hydroxylated α-cristobalite SiO₂(101) (4.9 OH/nm², single silanols), etch step (*O)SiF3 + HF(g) + H2O(g) → *OH + H2O(g) + SiF4(g) (HF breaking the last Si-O back bond, with H2O as the proton's relay), 1.63 nm² surface cell
functional: r2SCAN+rVV10
remark: this method missed its lab check on barriers; a barrierless path may exist; a higher saddle may lie on the way; the saddle covers only a later part of the step; the saddle covers only part of the step
E_act (adsorbed reactants → TS): 0.53 eV
transition-state energy relative to the separated reactants: -0.86 eV
energy barrier for the back reaction from the adsorbed product complex: 0.31 eV
overall activation barrier including desorption (largest uphill energy difference from any state to a later one): 1.40 eV